crystal & space group & method & formation energy [eV/atom] \\
\hline
Hf2MoAg & P4/mmm & r²SCAN & -0.10 \\
NaBaBiZrO6 & F-43m & r²SCAN & -2.40 \\
BaCa6Mg2 & C2/m & r²SCAN & -0.01 \\
Pd3AgAu12 & P4/mmm & r²SCAN & -0.08 \\
Au3InSb & Cmcm & r²SCAN & -0.09 \\
Ba2Pd2In & C2/c & r²SCAN & -0.66 \\
Ca3Cu4Al4 & I-43m & r²SCAN & -0.25 \\
Ag3Ga5 & Pmm2 & r²SCAN & 0.09 \\
Ca2MgUS6 & P21/c & r²SCAN & -1.81 \\
Co2NiInN & P4/mmm & r²SCAN & -0.02 \\
NaNi(CO3)(SO4) & P21 & r2SCAN+U & -1.52 \\
Rb5As2Br2 & Cmce & r2SCAN+rVV10 & -1.17 \\
La2CoZnTe & P4/mmm & r2SCAN+rVV10 & -0.75 \\
Ti4CuZn & P4/mmm & r²SCAN & -0.15 \\
TiTaNiPd & P4mm & r²SCAN & -0.39 \\
manganese pyroantimonate & Fd-3m & r2SCAN+U & -1.80 \\